At the r2SCAN+rVV10 level, cubic hafnium carbide (100) grown on α-Ga(001) shows a work of separation W_sep of 1.71 J/m^2, a shortest interatomic distance across the interface of 2.04 Å and a Φ(HfC) − Φ(Ga) of -0.0239 eV.